half-Heusler TiNiSn, (331) surface plane, without spin polarization by r2SCAN+rVV10 (remark: may be polar) → γ$_{surf}$ 2.33 J m⁻²
Br|Si3|H at +1% strain with 18×10¹² holes per cm² by LDA (rigid bands) → Stark shift ΔE$_{g}$ 33 meV, gate voltage -2.25 V, capacitance equivalent thickness 1.47 nm
LaLuMg2 (Fm-3m), (110) surface by r2SCAN → vacuum work function 3.57 eV
intermetallic Ni$_{3}$OsIr$_{2}$Pt$_{2}$ (P4mm) by r2SCAN → mass per unit volume 17.96 g/cm3, energy above the convex hull of competing phases 56 meV atom⁻¹, energy of cohesion 5.98 eV/atom, density of states at the Fermi energy 0.93 per eV per atom
Pt9Au3Cd4 (Pm) by PBE → average volume per atom 16.9 A^3/atom
layered perovskite NaYTiO$_{4}$ (P-42$_{1}$m), F-on-O substitution (FO) by the study of a defect in HSE06 (on r2SCAN+rVV10's structures) → HSE06 dopant donor ionization energy E$_{C}$ − E$_{D}$ 0.06 eV, distance of the deepest charge transition level from the closer band edge, calculated with HSE06 0.06 eV
Si: the Si(001) surface with 1 C, 2 F and 1 H added, and 1 Si removed, structure 3ff4a4 by PBEsol → E − E$_{start}$ -6.60 eV
CuBr with 30% CuI, doped with 10^16 cm⁻³ Li, grown at 100 °C with anion share 0.7 by HSE (33% exact exchange) defect energies in mass action → common logarithm of the number of holes per cubic centimeter 17.79, log₁₀ of the solubility C$_{sol}$ in cm⁻³ 20.90, supersaturation Δμ -0.363 eV